DFT results

Q: What does RPBE//rev-vdW-DF2 give for cyclo[CCH(O)CH2CH2CCHCH2CH]* → CCHCH2CHCCH2CH2CHO* on Ru(0001)?
A: The forward barrier Ea,fwd, referenced to the adsorbed reactant is 0.45 eV.

Task: estimate the PBE0-D3(BJ)//ωB97X-D3(BJ) result for the gas-phase dissociative ionization e⁻ + InHMe → InMe⁺ + H + 2 e⁻ (remark: not checked against measurements).
Answer: 0 K thermochemical limit for the reaction 8.67 eV

Task: estimate the B3LYP-D4/C-PCM result for the fifth intermediate in the aqueous cleavage of the Si-O bond of Si(NH2)3-OSiH3 (a cluster model of silicon oxynitride) by water (helped by H3PO4) (3 further explicit waters, etchant at 1 mol/L, associative path; at this point: adduct).
Answer: length of the Si–O bond to the leaving group 1.719 Å

Task: estimate the PBEsol on HSE06 geometries result for an interstitial oxygen atom paired with boron at the carbon position in 4H-SiC (space group P6_3mc) (4H crystal, hexagonal (h) carbon lattice site, Q = 0, electron spin 1/2, roughly Cs defect geometry) (remark: this charge is never the stable one).
Answer: total boron spin population 0.39 electrons, total carbon spin population 0.26 electrons, total oxygen spin population 0.09 electrons and total silicon spin population 0.26 electrons

Q: What does LAK on r²SCAN geometries give for an In atom (bonded to 5 O; 3.88 Å from the defect) at an O vacancy (charge +2; the missing O was bonded to 1 Ga and 3 Zn; nearest metals Zn at 2.1 Å, Zn at 2.6 Å, Zn at 2.7 Å, Ga at 2.9 Å and In at 3.5 Å) in InGaZnO4 in the amorphous phase (remark: such values missed their lab check, which had only other elements; a learned potential made the glass)?
A: The ¹¹⁵In nuclear quadrupole coupling constant (C_Q) is 267 MHz.

Task: estimate the transition-state theory on optB88-vdW//r²SCAN+rVV10 result for the reaction HfI4 → HfI4* (between the inhibitors) at a full inhibitor layer of acetylacetone (enol) (bound by Hacac → C5H7O2* + ½ H2; 2.7 per nm²) on pristine Cu(111) (10 Pa gas pressure, 1.48 nm² cell) (remark: not checked against measurements; from a constrained structure, not a true saddle; the inhibitors move aside, over an unknown barrier; the top may be a constrained point on the way into the layer; with estimated vibrations).
Answer: log10 of the net turnover frequency in s⁻¹ at 150 °C, neglecting competing reactions 0.5, log10 of the net turnover frequency in s⁻¹ at 250 °C, neglecting competing reactions 0.0 and log10 of the net turnover frequency in s⁻¹ at 350 °C, neglecting competing reactions -0.3

Task: estimate the ωB97M-V//ωB97X-D3(BJ) result for gaseous hfac (name: the neutral radical of the hexafluoroacetylacetonato ligand) (remark: not checked against measurements).
Answer: IE_v 11.29 eV, EA_vert 3.68 eV and anion VDE 4.32 eV

Task: estimate the optB88-vdW//rev-vdW-DF2 result for Rh(CH3C(O)CHC(CH2)O)(CO)2 adsorbed on Si-terminated MnP-type RhSi(011) (axes b < a < c) (remark: the same calculation in rev-vdW-DF2 missed its lab check).
Answer: formation energy taking Rh(s), CH4(g), H2O(g) and H2(g) as the reference states 6.56 eV

Q: What does RPBE give for a single Ir adatom on fcc Co(100)?
A: The energy change on exchange with a surface atom is -0.293 eV.

Task: estimate the RPBE//r²SCAN+rVV10 result for the reaction BuCCH → C6H9* + H* (by C-H scission, on the surface's metal atoms; BuCCH = 1-hexyne) on bare TiN(100) (1.16 nm² cell) (remark: r2SCAN+rVV10 missed its lab check on barriers).
Answer: Ea from the adsorbed state 1.22 eV and ΔE‡ relative to the separated reactants 1.51 eV

Q: What does RPBE//rev-vdW-DF2 give for an adlayer of MoCp on Mo(110) (1.75 nm² cell) (remark: not checked against measurements; lies above a mixture of thinner and denser layers in rev-vdW-DF2)?
A: The average formation energy per adsorbed species at 1.1 per square nanometre, referred to solid molybdenum and the gases CH4 and H2 is 5.92 eV and the average formation energy per adsorbed species at 2.3 per square nanometre, referred to solid molybdenum and the gases CH4 and H2 is 6.03 eV.

Q: What does ωB97M-V//ωB97X-D3(BJ) give for gaseous Sn(OH)(dmap) (name: (1-dimethylamino-2-propoxo)(hydroxo)tin) (remark: not checked against measurements; the ion is at best metastable; a dipole-bound anion wouldn't show in this basis)?
A: The adiabatic electron affinity including structural rearrangement of the anion is -0.02 eV.

Task: estimate the r²SCAN on r²SCAN+rVV10 geometries result for the reaction Si-C + H2 → Si-H + H-C of one molecule with one Si-C bond in SiCO glass without hydrogen (carbon content 9 at.%, represented by Si42C10O64) (attack at Si bearing 2 O and 2 C, at one 2.05 Å bond selected for a low-energy TS, leaving C attached to 4 Si with its other bonds at 100°, 101° and 113° to this one) (remark: not checked against measurements; the glass is a bond-switching model).
Answer: E(pre-reaction complex) − E(empty glass) − E(free molecule) -0.03 eV

Task: estimate the r²SCAN+rVV10 result for a Pbcn Hf0.5Zr0.5O2 (111) slab in vacuum (2 cation layers) (indexing cell: 4.9 × 5.7 × 5.2 Å, cation order: alternating Hf/Zr planes, adsorbates: none) (remark: not checked against measurements; the film left that phase as it relaxed, and what it became depends on the search).
Answer: mean bond length in cation plane 1 from each surface, averaged over both sides 2.099 Å

Task: estimate the r²SCAN+rVV10 result for a Pbcn ZrO2 (111) slab in vacuum (5 cation layers) (indexed with a = 5.0 Å, b = 5.6 Å, c = 5.2 Å, coverage of 2 H2O per 48 Å² on each surface) (remark: not checked against measurements; the Pbcn crystal isn't quite a minimum; it may have no barrier to the lower form; only metastable).
Answer: percent change in the distance between cation planes 1 and 2 with respect to the bulk (counting inward from each surface and averaging the two) 1.3 % and percent change in the distance between cation planes 2 and 3 with respect to the bulk (counting inward from each surface and averaging the two) 0.9 %

Task: estimate the HSE06 ΔSCF on r²SCAN geometries result for an O atom (neighbours In at 2.05 Å (which has 4 O), In at 2.16 Å (6 O), In at 2.38 Å (6 O), In at 2.41 Å (6 O); 1.82 Å from the defect) at an O vacancy (charge +2; the missing O was bonded to 3 In; nearest metals In at 2.2 Å, In at 2.4 Å, In at 2.6 Å, In at 3.2 Å and Zn at 3.3 Å) in indium zinc oxide (amorphous, 2 In per 1 Zn) (remark: not checked against measurements; a learned potential made the glass; without the cell's charged background, about 0.2 eV higher per unit of positive charge).
Answer: core-electron binding energy shift ΔCEBE of O 1s from the O mean in the defect-free film 0.50 eV

Q: What does r²SCAN-D4//ωB97X-D3(BJ) give for the SiHBr2⁻ + Cl dissociation channel of electron attachment to an isolated SiHClBr2 molecule (remark: not checked against measurements)?
A: The 0 K thermochemical limit for the reaction is 2.14 eV.

Q: What does r²SCAN+rVV10 give for the (101) surface of α-cristobalite SiO2 with 4.9 single silanols per nm², after replacing 1.2 OH per nm² with Cl (1.63 nm² supercell)?
A: The ⟨q_Bader⟩ before modification, surface Si sites taking up 1 added Cl is 3.35 e, the mean Bader charge of surface Si bonded to 1 added Cl, after modification is 3.30 e, the average initial length of the Si–O back bonds left unbroken by the modification, for surface Si atoms that bond to 1 added Cl is 1.618 Å and the average length of the unbroken Si–O back bonds after surface modification, for surface Si atoms with 1 added Cl attached is 1.611 Å.

Q: What does ωB97M-V/SMD//B3LYP-D4 with 12 explicit outer waters plus a DLPNO-CCSD(T) correction found without them give for the replacement of H2O in [PdCl2(H2O)2] by Cl⁻ to form [PdCl3(H2O)]⁻ in aqueous solution (remark: the same calculation in ωB97M-V/SMD missed its lab check; the method's mean absolute error on like measurements is 2.3 log units)?
A: The lg K for complex formation at 25 °C is 3.4.

Q: What does HSE give for Al–Ce co-doped polar o-phase Hf0.5Zr0.5O2 (Pca2_1) with Al on 12.5% and Ce on 6.25% of cation sites, compensated by vacancies on 3.12% of O sites (zero stress, single Hf13Zr13Al4Ce2O62 SQS, single domain, axis 1 ∥ long axis, axis 3 ∥ P (fluorite reference)) (remark: not checked against measurements; the polar phase is strongly distorted)?
A: The elastic stiffness C44 is 58 GPa, the elastic stiffness C55 is 36 GPa and the elastic stiffness C66 is 77 GPa.

Task: estimate the LAK with a full core hole on r²SCAN geometries result for an O atom (of a hydroxyl; neighbours Zn at 2.00 Å (which has 4 O), In at 2.18 Å (6 O); H at 0.976 Å; 0.98 Å from the defect) at interstitial H (charge +1; as a hydroxyl; nearest metals Zn at 2.4 Å, Zn at 2.4 Å, In at 2.7 Å, In at 3.4 Å and Ga at 3.5 Å) in amorphous In-Ga-Zn oxide (In:Ga:Zn = 2:2:1) (1 eV broadening, energy scale calibrated to ZnO's measured peak) (remark: such values missed their lab check; a learned potential made the glass).
Answer: O K-edge absorption onset at a cross section of 0.25 Mb 533.13 eV, O K-edge absorption centroid position in the 528–548 eV window 538.94 eV, location of the 1st of 3 maxima in the O K-edge absorption cross-section 535.6 eV, absorption peak position E_peak at the O K edge (peak 2 of 3) 538.2 eV and O K-edge XANES peak position (peak 3 of 3) 542.2 eV

Task: estimate the r²SCAN+rVV10 result for titanium-doped HfO2, monoclinic P21/c polymorph, 6.25% cation-site doping (epitaxially strained to the (001) plane of the polar phase at +1% biaxial strain, in its own lowest-energy orientation, single Hf30Ti2O64 SQS).
Answer: density 9.847 g/cm3 and effective frequency of the polar phonons 330 1/cm

Task: estimate the r²SCAN with HSE06 band edges result for cadmium at the aluminum position in CuAu-I Ga0.5Al0.5As (alloy with ordered site occupancies) (remark: may be too deep; only probably shallow; this method missed its lab check).
Answer: (−1/0) level relative to the valence band maximum 0.12 eV and (−1/0) level's depth below the conduction band minimum 1.73 eV

Task: estimate the LDA on rescaled PBEsol geometries result for the (3 3 -2) face of WSi2 (C11b structure, unreconstructed, vicinal to (110), lowest-energy edge termination in PBEsol at midway chemical potentials, whose least coordinated atom is Si with 5 neighbours, with 1 more Si atom per period than the crystal and its terraces would have) (remark: not checked against measurements).
Answer: WF 4.6 eV